{"formula": "BaNdCo2O5", "sg": "P4/mmm, #123", "xc": "r²SCAN+U", "CIELAB lightness L*": 44, "a*": -6, "color parameter b*": -1, "C*": 6}
{"formula": "BaAuSb3", "sg": "P21/m, #11", "xc": "r²SCAN+rVV10", "CIELAB lightness L*": 78, "a*": 1, "color parameter b*": -1, "C*": 1}
{"formula": "Li2PtAl2", "sg": "R-3m, #166", "xc": "r²SCAN", "CIELAB lightness L*": 81, "a*": -2, "color parameter b*": 22, "C*": 22}
{"formula": "Mg2Ni3Sn", "sg": "P63/mmc, #194", "xc": "r²SCAN", "CIELAB lightness L*": 77, "a*": 4, "color parameter b*": 2, "C*": 4}
{"formula": "Cs2MgInSb2", "sg": "Ibam, #72", "xc": "r²SCAN+rVV10", "CIELAB lightness L*": 66, "a*": 6, "color parameter b*": 4, "C*": 8}
{"formula": "Zr5FeRh2", "sg": "Pbam, #55", "xc": "r²SCAN", "CIELAB lightness L*": 79, "a*": 0.00, "color parameter b*": 0.00, "C*": 0.00}
{"formula": "Ba3Mg7Pt4", "sg": "C2/m, #12", "xc": "r²SCAN", "CIELAB lightness L*": 82, "a*": -2, "color parameter b*": 10, "C*": 10}
{"formula": "Ca2Ag5Zn4", "sg": "Fmmm, #69", "xc": "r²SCAN", "CIELAB lightness L*": 90, "a*": -2, "color parameter b*": 9, "C*": 9}